Relaxed structures from a DFT study of SiH2CH3 adsorbed on Si-terminated C54-TiSi2(111) precovered with 15.4 F per nm²

They can include metastable forms and reference structures, such as a clean host or a free molecule. Learned potentials proposed many of the starting structures, and made any amorphous part.

A slab (CF21H5Si49Ti24), relaxed in rev-vdW-DF2 with the first 30 atoms held:
100
Lattice="11.8869 0 0 -3.2621 11.4608 0 0 0 25" pbc="T T F"
Si 0.07 2.651 6
Si 6.014 2.651 6
Si 2.945 6.471 6
Si 8.889 6.471 6
Si -0.123 10.292 6
Si 5.82 10.292 6
Si 3.042 1.896 6.934
Si 8.986 1.896 6.934
Si -0.026 5.716 6.934
Si 5.917 5.716 6.934
Si 2.849 9.536 6.934
Si 8.792 9.536 6.934
Ti 5.072 0.384 7.256
Ti 11.016 0.384 7.256
Ti 2.004 4.204 7.256
Ti 7.947 4.204 7.256
Ti -1.065 8.024 7.256
Ti 4.879 8.024 7.256
Ti -0.968 3.448 8.19
Ti 4.975 3.448 8.19
Ti 1.907 7.269 8.19
Ti 7.85 7.269 8.19
Ti -1.162 11.089 8.19
Ti 4.782 11.089 8.19
Si 1.062 1.936 8.512
Si 7.005 1.936 8.512
Si 3.937 5.757 8.512
Si 9.88 5.757 8.512
Si 0.868 9.577 8.512
Si 6.812 9.577 8.512
Si 4.015 1.223 9.396
Si 9.96 1.2 9.42
Si 0.923 5.005 9.427
Si 6.91 5.033 9.42
Si -2.119 8.843 9.401
Si 3.795 8.812 9.439
Si 8.845 3.409 9.677
Si 2.883 3.477 9.65
Si -0.169 7.304 9.699
Si 5.761 7.275 9.696
Si 2.681 11.099 9.684
Si 8.623 11.105 9.655
Si -0.023 2.629 10.702
Si 5.994 2.722 10.668
Si 8.879 6.508 10.651
Si 5.772 10.299 10.721
Si -0.076 10.353 10.747
Si 2.827 6.462 10.78
Ti 7.922 1.131 10.9
Ti 2.026 1.191 10.997
Ti -1.081 4.926 10.961
Ti 4.876 5.005 10.974
Ti 7.77 8.784 10.969
Ti 1.853 8.781 11.098
Si -2.209 10.396 11.807
Ti 1.825 4.083 11.927
Ti 7.887 4.244 11.894
Ti -1.253 8.01 11.941
Ti 10.833 0.346 11.954
Ti 4.981 0.431 11.955
Si 4.007 2.767 11.951
Si 6.878 6.524 11.959
Ti 4.734 7.93 11.989
Si 9.818 2.697 12.059
Si 0.767 6.429 12.122
Si 3.833 10.446 12.097
F 1.769 8.847 13.196
Si 7.897 1.822 13.322
Si 1.347 1.628 13.396
F 4.662 2.018 13.383
Si 4.273 5.387 13.39
Si 7.209 9.172 13.386
F 7.043 3.324 13.633
F 9.796 7.056 13.615
F 0.894 3.239 13.675
F 3.848 7.002 13.701
F 3.947 10.361 13.749
F 6.764 10.789 13.662
F 2.797 4.758 13.848
F 0.855 6.517 13.762
F -0.47 8.93 13.803
F 1.286 11.017 13.85
F -0.142 1.04 13.884
Si 9.042 5.55 13.854
F 5.75 8.545 13.903
F 10.295 4.8 14.55
Si 0.877 9.553 14.555
F 2.213 1.332 14.704
F 5.141 5.065 14.693
F 8.119 8.952 14.684
F 8.107 5.913 15.11
F 1.871 8.78 15.518
Si 8.097 1.282 15.64
F -0.002 10.254 15.697
H 9.024 0.137 15.83
H 6.689 0.854 15.914
H 9.584 3.129 16.413
H 7.87 3.624 16.462
C 8.564 2.792 16.641
H 8.517 2.531 17.71

A slab (CF21H5Si49Ti24), relaxed in rev-vdW-DF2 with the first 30 atoms held:
100
Lattice="11.8869 0 0 -3.2621 11.4608 0 0 0 25" pbc="T T F"
Si 0.07 2.651 6
Si 6.014 2.651 6
Si 2.945 6.471 6
Si 8.889 6.471 6
Si -0.123 10.292 6
Si 5.82 10.292 6
Si 3.042 1.896 6.934
Si 8.986 1.896 6.934
Si -0.026 5.716 6.934
Si 5.917 5.716 6.934
Si 2.849 9.536 6.934
Si 8.792 9.536 6.934
Ti 5.072 0.384 7.256
Ti 11.016 0.384 7.256
Ti 2.004 4.204 7.256
Ti 7.947 4.204 7.256
Ti -1.065 8.024 7.256
Ti 4.879 8.024 7.256
Ti -0.968 3.448 8.19
Ti 4.975 3.448 8.19
Ti 1.907 7.269 8.19
Ti 7.85 7.269 8.19
Ti -1.162 11.089 8.19
Ti 4.782 11.089 8.19
Si 1.062 1.936 8.512
Si 7.005 1.936 8.512
Si 3.937 5.757 8.512
Si 9.88 5.757 8.512
Si 0.868 9.577 8.512
Si 6.812 9.577 8.512
Si 3.996 1.163 9.43
Si 9.971 1.207 9.42
Si 6.834 4.95 9.419
Si 0.943 5.018 9.425
Si -2.06 8.856 9.416
Si 3.761 8.883 9.406
Si 5.653 7.349 9.57
Si 2.877 3.447 9.651
Si 8.831 3.478 9.739
Si -0.129 7.259 9.664
Si 2.717 11.114 9.713
Si 8.648 11.088 9.688
Si 8.965 6.589 10.649
Si 5.941 2.563 10.664
Si 2.911 6.472 10.686
Si 5.82 10.323 10.744
Si -0.037 2.662 10.79
Si -0.188 10.285 10.76
Ti 7.843 8.873 10.914
Ti 1.944 1.094 10.963
Ti 7.991 1.164 11.014
Ti -1.085 4.975 10.992
Ti 1.835 8.764 11.009
Ti 4.899 4.874 11.08
Si 6.832 6.646 11.526
Ti 10.881 0.338 11.938
Si 3.812 2.594 11.851
Ti 1.904 4.211 11.899
Ti -1.099 8.002 11.89
Ti 4.756 7.983 11.936
Ti 4.921 0.291 11.983
Ti 7.62 4.199 11.99
Si 0.835 6.436 12.016
Si 3.812 10.366 11.966
Si 9.83 2.759 12.174
Si -2.152 10.318 12.247
F 5.811 4.628 12.862
Si 7.352 1.457 13.435
Si 1.422 1.622 13.37
Si 10.065 5.595 13.369
F 3.998 6.872 13.587
F 2.001 8.706 13.551
F 1.133 3.269 13.698
F -2.019 7.262 13.677
Si 0.391 9.113 13.7
F 0.743 10.787 13.657
F -0.106 1.103 13.831
F 5.725 1.171 13.815
F 9.991 2.81 13.821
F 8.455 5.278 13.75
F 7.332 3.045 13.91
Si 2.94 5.553 13.915
F 5.989 8.397 13.878
F -2.074 10.293 13.92
F 6.766 10.761 13.895
F 2.289 1.305 14.677
F -1.057 5.22 14.72
F 8.002 0.802 14.763
F 3.887 4.686 14.885
Si 6.307 9.602 14.947
F 1.987 6.284 14.994
F 0.148 8.921 15.268
H 3.284 10.113 15.564
F 7.643 9.143 15.666
Si 4.475 9.819 16.402
H 4.185 7.345 16.543
C 4.361 8.158 17.261
H 4.795 10.939 17.326
H 5.272 7.934 17.833
H 3.51 8.172 17.958

A slab (F21Si48Ti24), relaxed in rev-vdW-DF2 with the first 30 atoms held:
93
Lattice="11.8869 0 0 -3.2621 11.4608 0 0 0 25" pbc="T T F"
Si 0.07 2.651 6
Si 6.014 2.651 6
Si 2.945 6.471 6
Si 8.889 6.471 6
Si -0.123 10.292 6
Si 5.82 10.292 6
Si 3.042 1.896 6.934
Si 8.986 1.896 6.934
Si -0.026 5.716 6.934
Si 5.917 5.716 6.934
Si 2.849 9.536 6.934
Si 8.792 9.536 6.934
Ti 5.072 0.384 7.256
Ti 11.016 0.384 7.256
Ti 2.004 4.204 7.256
Ti 7.947 4.204 7.256
Ti -1.065 8.024 7.256
Ti 4.879 8.024 7.256
Ti -0.968 3.448 8.19
Ti 4.975 3.448 8.19
Ti 1.907 7.269 8.19
Ti 7.85 7.269 8.19
Ti -1.162 11.089 8.19
Ti 4.782 11.089 8.19
Si 1.062 1.936 8.512
Si 7.005 1.936 8.512
Si 3.937 5.757 8.512
Si 9.88 5.757 8.512
Si 0.868 9.577 8.512
Si 6.812 9.577 8.512
Si 4.014 1.226 9.392
Si 9.963 1.197 9.421
Si 0.927 5.006 9.425
Si 6.889 5.037 9.398
Si -2.122 8.841 9.401
Si 3.79 8.806 9.435
Si 8.839 3.418 9.669
Si 2.887 3.477 9.654
Si -0.169 7.304 9.698
Si 5.761 7.282 9.696
Si 2.668 11.095 9.669
Si 8.616 11.109 9.652
Si 8.875 6.506 10.646
Si -0.014 2.634 10.696
Si 6 2.715 10.677
Si 5.777 10.3 10.728
Si -0.077 10.352 10.74
Si 2.828 6.457 10.779
Ti 7.928 1.127 10.878
Ti 2.036 1.194 10.994
Ti -1.082 4.929 10.954
Ti 4.88 4.999 10.98
Ti 7.769 8.78 10.979
Ti 1.846 8.773 11.093
Si -2.212 10.404 11.795
Ti 1.829 4.079 11.93
Ti 7.879 4.212 11.901
Si 6.866 6.506 11.948
Ti -1.255 8.014 11.936
Ti 4.978 0.425 11.954
Ti 10.824 0.353 11.971
Si 4.016 2.766 11.96
Ti 4.732 7.921 11.992
Si 9.875 2.734 12.075
Si 0.765 6.423 12.116
Si 3.808 10.408 12.065
F 1.754 8.84 13.192
Si 8.063 1.867 13.323
Si 1.37 1.617 13.402
F 4.702 2.022 13.379
Si 4.267 5.375 13.391
Si 7.195 9.192 13.402
F 9.815 7.043 13.613
F 0.892 3.222 13.672
F 3.852 6.991 13.705
F 3.916 10.382 13.714
F 6.737 10.801 13.685
F 7.244 3.33 13.784
F 2.783 4.758 13.845
F 0.833 6.511 13.757
F -0.488 8.935 13.787
F 1.264 11.012 13.839
F -0.098 0.994 13.892
Si 8.957 5.602 13.866
F 5.74 8.55 13.903
Si 0.859 9.551 14.551
F 2.257 1.348 14.699
F 10.093 4.785 14.662
F 5.135 5.031 14.683
F 8.12 8.972 14.685
F 7.956 6.076 15.025
F 1.846 8.772 15.513
F -0.026 10.252 15.687
